Computed values

Se6 Te1 V2 [P3̄1m]
functional: rev-vdW-DF2
remark: without LO-TO splitting
maximum zone-center phonon frequency (no LO-TO splitting): 243 cm-1

Zn3PrBi2 [P-3m1], +2.4% biaxial strain in the (0001) plane
functional: DFT-r2SCAN
net magnetization: 0.42 Bohr magnetons per atom

Co2 Cu2 Ru3 [C2/m]
functional: DFT-PBEsol
cell parameter a: 11.02 Å
b-axis length: 2.588 Å
lattice constant c: 6.370 Å
calculated density: 10.76 g/cc
average distance from each atom to its closest neighbor: 2.503 Å
conventional unit-cell parameter β: 111.3 °

Ge5 In2 Sn3 Sr4 Zn6 [Fmm2], biaxially strained by +0.75% in the (001) plane
functional: DFT-r2SCAN
cell volume per atom: 23.4 Å³/atom

Nb1 Te4 Ti2 [C2/m]
functional: TM
DOS within ~0.2 eV of EF: 0.803 states/eV per atom
spin polarisation in the vicinity of the Fermi level: 16.83 %
largest local magnetic moment (spin contribution): 0.726 μB

Cr4 In1 Te8 [F4̄3m], noncollinear tetrahedral spin configuration
functional: DFT-HSE06
largest local magnetic moment (spin contribution): 3.176 μB

NiZn2O4 [Imma]
functional: DFT-r2SCAN
cell parameter a: 5.760 Å
b-axis length: 5.796 Å
lattice constant c: 8.518 Å
calculated density: 5.920 g/cc
average distance from each atom to its closest neighbor: 1.911 Å
shortest Ni–X distance (X in the first shell): 1.870 Å

Sn2 Te3 [R3̄m], biaxially strained by +1.5% in the (0001) plane
functional: DFT (LDA)
cell volume per atom: 30.6 Å³/atom

Co6 N1 [P3̄1m]
functional: DFT-r2SCAN
net magnetization: 1.59 Bohr magnetons per atom

S2 Se4 V3 [P3m1]
functional: PBEsol+DMFT
long-time d-shell moment in the paramagnet (maximum over sites): 0.555 μB
max. instantaneous d moment: 1.860 μB
ratio of the quasiparticle effective mass to the band mass: 1.576

Ca1 N1 Rh1 [P4₂/mmc]
functional: SevenNet-l3i5 (machine-learned potential)
remark: without LO-TO splitting
maximum zone-center phonon frequency (no LO-TO splitting): 656 cm-1

Ag1 Au1 Pd2 Pt7 [Cm], biaxially strained by +1% in the (010) plane
functional: MACE-MPA-0 (machine-learned potential)
cell volume per atom: 16.0 Å³/atom

Be1 Mn1 S2 [I4̄2d], external pressure of 4.5 GPa
functional: DSH
photon energy at which the absorption coefficient reaches 10 μm⁻¹: 5.035 eV
reflectance at 589 nm: 15.06 %
RI at 589 nm: 2.268
extinction coefficient at 589 nm: 0.000
RI at 193 nm: 2.124
extinction coefficient at 193 nm: 0.783

Mo1 P2 [Cmc2₁]
functional: optB86b-vdW
DOS within ~0.2 eV of EF: 0.174 states/eV per atom

Co1 Ni5 Pt2 [I4/mmm]
functional: MACE-MPA-0 (machine-learned potential)
ΔHf: -0.02 eV per atom

Br2 Ca3 Cl1 P1 [P4/mmm]
functional: HLE16
calculated smallest direct gap: 2.255 eV

USb2 [Pa-3]
functional: DFT-r2SCAN
ΔHf: -0.14 eV per atom
measured: USb2 (Cu2Sb type, P4/nmm): formation enthalpy = -41.5 kcal/mol, or -0.6 eV/atom (298 K)

Zr8OsRu [P-1], +1.6% uniaxial strain along [001]
functional: DFT-HSE06
cell volume per atom: 20.9 Å³/atom

Ag1 Cu5 Ni2 [I4/mmm]
functional: SevenNet-l3i5 (machine-learned potential)
ΔHf: 0.02 eV per atom

Cd1 Mg1 Te2 [P4̄m2]
functional: DFT-r2SCAN
bulk modulus K: 39 GPa

B6 Hf2 Ta1 [P6/mmm]
functional: DFT-r2SCAN
calculated density: 11.60 g/cc
average distance from each atom to its closest neighbor: 2.021 Å
cell parameter a: 5.399 Å
lattice constant c: 3.417 Å
average Ta-site bond length (12 nearest neighbors): 2.475 Å

CH3Cl [Cmc21], at 3 GPa
functional: HSE06+D3
cell parameter a: 5.913 Å
b-axis length: 4.729 Å
lattice constant c: 7.096 Å
calculated density: 1.690 g/cc
average distance from each atom to its closest neighbor: 1.220 Å
shortest C–X distance (X in the first shell): 1.083 Å

Fe2Rh5Si [Pbam]
functional: MACE-MPA-0 (machine-learned potential)
bulk modulus K: 222 GPa

As2 Ga6 In1 P5 [R3m]
functional: DFT-r2SCAN
cell parameter a: 3.937 Å
lattice constant c: 67.88 Å
calculated density: 4.581 g/cc
average distance from each atom to its closest neighbor: 2.391 Å